- HfN in P6_3/mmc, #194: r2SCAN electronic DOS at the Fermi energy 0.22 per eV per atom
- K2Na3InCl6 in C2/m, #12: HSE06 computed smallest valence-to-conduction band separation at the same k-point 4.01 eV, computed band gap including spin-orbit coupling 3.76 eV
- LaMn4Sn6 in I-42m: r2SCAN magnitude of the Mn quadrupole coupling constant 41.4 MHz, highest nuclear quadrupole resonance frequency of manganese 11.3 MHz
- LaMnN3 in P-1, #2: r2SCAN smallest nitrogen–nitrogen separation d_min 1.26 angstrom, nearest-neighbour bond length d(Mn–N) 1.79 angstrom, nearest-neighbour bond length d(La–N) 2.48 angstrom
- Zn3MnFe8O16 in P-4m2, #115: HSE06 computed Eg 2.36 eV
- Na2BaCuF8 in P-1, #2: r2SCAN magnitude of the Ba quadrupole coupling constant 55.2 MHz, highest nuclear quadrupole resonance frequency of barium 28.2 MHz, electric field gradient Vzz at Cu 3.11 ×10²¹ V/m², EFG asymmetry parameter η at the Cu site 0.35, magnitude of the Cu quadrupole coupling constant 16.5 MHz, highest nuclear quadrupole resonance frequency of copper 8.43 MHz
- Ag3OF2 in Pnma, #62: r2SCAN electronic DOS at the Fermi energy 0.34 per eV per atom
- Ca4AuSn3 in P4/mmm, #123: r2SCAN volume-normalised absorption cross-section of a small spherical particle in water over 400–700 nm 30 μm²/μm³, volume-normalised absorption cross-section of a small spherical particle in water over 700–1350 nm 3.5 μm²/μm³